Simulation summary

We ran PBE on orthorhombic Pb2SnS2Te in No. 71 (-4.5% biaxial strain in the (001) plane, other dimensions held) and found that its energy relative to the unstrained cell is 45.43 meV/atom and its mean in-plane stress, positive in tension is -6.117 GPa.

When orthorhombic ordered In0.8Ga0.2P in No. 44 (+1.5% uniaxial strain along [001]) is calculated with PET-OMat-S (machine-learned potential), the energy relative to the unstrained cell is 1.060 meV/atom and the uniaxial stress, positive in tension is 0.924 GPa.

We ran PET-OMat-S (machine-learned potential) on monoclinic NiZnAl2 in No. 11 (+1% biaxial strain in the (010) plane) and found that its energy relative to the unstrained cell is 1.503 meV/atom and its mean in-plane stress, positive in tension is 1.766 GPa.

We ran PET-OMat-S (machine-learned potential) on NaFeO2 in C2/m (+1.5% biaxial strain in the (001) plane) and found that its energy relative to the unstrained cell is 4.657 meV/atom and its mean in-plane stress, positive in tension is 4.422 GPa.

We ran PBEsol on orthorhombic ordered Ba0.5Sr0.5TiO3 in No. 25 (+1% biaxial strain in the (100) plane, other dimensions held) and found that its energy relative to the unstrained cell is 2.183 meV/atom and its mean in-plane stress, positive in tension is 3.117 GPa.

When cubic Sr2TiSnO6 in No. 225 (+1% biaxial strain in the (001) plane) is calculated with rigid-ion Morse (force field), the energy relative to the unstrained cell is 2.173 meV/atom and the mean in-plane stress, positive in tension is 2.686 GPa.

We ran MS2 on SiGe7 in P-43m (-1% biaxial strain in the (001) plane) and found that its energy relative to the unstrained cell is 2.199 meV/atom and its mean in-plane stress, positive in tension is -1.492 GPa.

We ran GFN1-xTB (tight binding) on monoclinic ordered Ga0.75Al0.25P0.5As0.5 in No. 8 (+1.5% uniaxial strain along [001], other dimensions held) and found that its energy relative to the unstrained cell is 1.702 meV/atom and its uniaxial stress, positive in tension is 1.610 GPa.

When rhombohedral Nb2CN in No. 166 (+0.75% biaxial strain in the (10-10) plane) is calculated with PET-OMat-S (machine-learned potential), the energy relative to the unstrained cell is 2.052 meV/atom and the mean in-plane stress, positive in tension is 3.832 GPa.

We ran SevenNet-0+D3(BJ) (machine-learned potential) on AsF5 in I4/m (+1.6% biaxial strain in the (001) plane, other dimensions held) and found that its energy relative to the unstrained cell is 0.409 meV/atom and its mean in-plane stress, positive in tension is 0.243 GPa.

We ran PBEsol on trigonal ordered In0.5Ga0.5As in No. 156 (+1.5% biaxial strain in the (11-20) plane) and found that its energy relative to the unstrained cell is 4.028 meV/atom and its mean in-plane stress, positive in tension is 1.795 GPa.

When monoclinic ordered W0.25Mo0.75O3 in No. 6 (+3.6% shear strain between [100] and [001]) is calculated with rev-vdW-DF2, the energy relative to the unstrained cell is 1.993 meV/atom and the shear stress is 1.379 GPa.

When a sheet of MoSe2 (+1% uniaxial strain along a shortest lattice vector) is calculated with rev-vdW-DF2, the energy relative to the unstrained cell is 1.017 meV/atom and the uniaxial stress, positive in tension is 1.008 N/m.

When trigonal ordered MoSSe0.5Te0.5 in No. 156 (+2.4% biaxial strain in the (0001) plane) is calculated with PET-OMat-S+D3(BJ) (machine-learned potential), the energy relative to the unstrained cell is 14.71 meV/atom and the mean in-plane stress, positive in tension is 4.934 GPa.

We ran MACE-MPA-0 (machine-learned potential) on a sheet of HfSe2 (+2.4% uniaxial strain in its plane, at right angles to a shortest lattice vector, other dimensions held) and found that its energy relative to the unstrained cell is 4.675 meV/atom and its uniaxial stress, positive in tension is 1.464 N/m.

When tetragonal Mg3Na2P2S in No. 123 (-0.8% biaxial strain in the (001) plane) is calculated with SevenNet-0 (machine-learned potential), the energy relative to the unstrained cell is 0.869 meV/atom and the mean in-plane stress, positive in tension is -0.926 GPa.

When rhombohedral ordered AlAs0.5Sb0.5 in No. 160 (-0.8% biaxial strain in the (0001) plane) is calculated with PBE+D3 (remark: doubtful: it includes the strain energy of another functional's geometry), the energy relative to the unstrained cell is -1.011 meV/atom.

When rhombohedral ordered Ge0.3Si0.7 in No. 160 (+2% biaxial strain in the (0001) plane, other dimensions held) is calculated with PBEsol, the energy relative to the unstrained cell is 10.98 meV/atom and the mean in-plane stress, positive in tension is 4.027 GPa.

We ran MACE-MPA-0 (machine-learned potential) on a sheet of LaBr2 (+1% biaxial strain in its plane) and found that its energy relative to the unstrained cell is 1.014 meV/atom and its mean in-plane stress, positive in tension is 0.330 N/m.

When In4AlP5 in R3m (-1% biaxial strain in the (0001) plane) is calculated with GFN1-xTB (tight binding), the energy relative to the unstrained cell is 2.010 meV/atom and the mean in-plane stress, positive in tension is -1.277 GPa.

When trigonal ordered Zn0.5Cd0.5Se0.5Te0.5 in No. 156 (+2% biaxial strain in the (11-20) plane, other dimensions held) is calculated with PET-OMAD-S (machine-learned potential), the energy relative to the unstrained cell is 7.672 meV/atom and the mean in-plane stress, positive in tension is 2.090 GPa.

We ran PET-OMat-S (machine-learned potential) on khatyrkite (Al2Cu) (+3% biaxial strain in the (001) plane) and found that its energy relative to the unstrained cell is 12.99 meV/atom and its mean in-plane stress, positive in tension is 4.593 GPa.

When orthorhombic In7NP3As3 in No. 44 (+1.5% biaxial strain in the (001) plane, other dimensions held) is calculated with GFN1-xTB (tight binding), the energy relative to the unstrained cell is 4.588 meV/atom and the mean in-plane stress, positive in tension is 1.864 GPa.

We ran GFN1-xTB (tight binding) on SiGe in Pmm2 (+2.4% biaxial strain in the (001) plane, other dimensions held) and found that its energy relative to the unstrained cell is 13.15 meV/atom and its mean in-plane stress, positive in tension is 3.520 GPa.